First-principles data

[HSE06] trigonal YF3 (yttrium fluoride) (P-3c1), (0001) slab, 6.9 Å film: electron affinity = 1.2 eV
[rVV10] orthorhombic Si2Se (Cmcm), two-dimensional crystal, 2 layers: electron affinity = 4.7 eV
[HSE12s] BiInSe3 (Pnma), (010) surface, 8.2 Å film (remark: doubtful: the step to a band edge, which was taken from another method's bands, may not hold here): electron affinity = 4.2 eV
[HSE06+D3(BJ)] BiSbSe3 (Pmn21), sheet, 2 layers: electron affinity = 4.3 eV
[LDA] monoclinic K2SCl6(110) surface (C2/m), 11.1 Å film: electron affinity = 4.5 eV
[PBEsol] monoclinic MgTl2Cl4(010) surface (C2/m), 9.5 Å film: electron affinity = 3.1 eV
[r²SCAN+D3(BJ)] monoclinic Ba2CaUO6(010) surface (P21/c), 9.1 Å film: electron affinity = 3.3 eV
[HISS] monoclinic Ba2OHI(100) surface (C2/m), 18.2 Å film: electron affinity = 1.3 eV
[HSE06] trigonal HgZn2Se2Te(11-20) surface (P3m1), 6.3 Å film: electron affinity = 3.8 eV
[HSE06] trigonal CeTi2O6(11-20) surface (P-31m), 10.1 Å film: electron affinity = 4.4 eV
[WC] GaSiO3 (P-31m), (11-20) surface, 7.0 Å film: electron affinity = 4.1 eV
[HISS+SOC] RaCa2Sb2 (P-3m1), (11-20) surface, 10.3 Å film: electron affinity = 2.4 eV
[TPSS] monoclinic CsZnBr3(001) surface (C2/m), 11.6 Å film: electron affinity = 2.1 eV
[N12-SX] NaBeP (P4/nmm), (100) surface, 5.6 Å film: electron affinity = 2.6 eV
[HSE06] monoclinic BaMnAs2O8(100) surface (C2/m), 8.1 Å film (remark: not the ground state): electron affinity = 5.3 eV
[PBEsol+D3(BJ)] Cs2LaAgI6, slab model of the (10-10) surface, about 7 Å thick, with Cl for the outermost I: electron affinity = 2.3 eV
[r2SCAN] CaTi2WO8 (C2/m), (100) surface, 3.5 Å film: electron affinity = 4.5 eV
[HISS] Sr2AsCl (R-3m), (11-20) surface, 11.1 Å film: electron affinity = 2.4 eV
[HISS] monoclinic CsTeSe3(001) surface (P21/c), 13.1 Å film: electron affinity = 2.8 eV
[PBEsol] SrOs2O6 (P-31m), (10-11) surface, 6.8 Å film: electron affinity = 4.0 eV
[HSE06] Mg2Cd2S3Te (R3m), (11-20) surface, 4.2 Å film: electron affinity = 3.2 eV
[r2SCAN] Li2CeN2 (P-3m1), (10-11) surface, 10.7 Å film: electron affinity = 1.8 eV
[LDA] tetragonal BaSr2CaSb2O(100) surface (I4mm), 9.9 Å film: electron affinity = 1.3 eV
[optB88-vdW] tetragonal Cs2PdHgCl6(100) surface (I4/mmm), 11.1 Å film: electron affinity = 4.8 eV
[vdW-DF3-opt1] monoclinic Sr2Ta2O7 (strontium pyrotantalate) (C2/m), (110) slab, 5.6 Å film: electron affinity = 2.8 eV
[WC] tetragonal LuPO4 (lutetium phosphate) (I41/a), (001) slab, 11.0 Å film: electron affinity = 2.1 eV
[SOGGA] orthorhombic In4GaN5(100) surface (Imm2), 3.4 Å film: electron affinity = 4.0 eV
[vdW-DF3-opt1] orthorhombic SrMgZn2F8(010) surface (Cmmm), 3.5 Å film: electron affinity = 3.3 eV
[r²SCAN+D3(BJ)] monoclinic Mo2S2SeTe (Cm), two-dimensional crystal, 1 layer (remark: doubtful): electron affinity = 4.4 eV
[N12-SX] orthorhombic SnGe2Se2Te(110) surface (Cmc21), 11.4 Å film: electron affinity = 3.1 eV
[r2SCAN] monoclinic FeNb2O6 (iron(II) niobate) (C2/m), (001) slab, 17.9 Å film: electron affinity = 2.9 eV
[TM] monoclinic Cd5SSeTe3(010) surface (Cm), 4.4 Å film: electron affinity = 3.5 eV